Simulation summary

When Ge5Sn (space group I-4m2, No. 119) is calculated with TPSS, the computed band gap is 0.00 eV.